Calculated properties

Cu2NiPd3 [No. 164]
functional: GGA-PBEsol
shear modulus: 37 GPa
elastic modulus: 105 GPa

Li2O3Si [No. 12]
functional: r2SCAN meta-GGA
shear modulus: 118 GPa
elastic modulus: 280 GPa

B2CoTa [No. 62]
functional: r2SCAN meta-GGA
shear modulus: 194 GPa
elastic modulus: 483 GPa

Fe3O12Si4 [No. 2]
functional: r2SCAN+U
shear modulus: 31 GPa
elastic modulus: 81 GPa